First-principles data

| Formula | Method | Closest atomic contact across the interface [Å] | Interfacial dipole [eV] |
|---|---|---|---|
| I4/mmm NbGa3(101) on I-42d AgGaTe2(110) | r²SCAN+rVV10 | 2.50 | 0.0117 |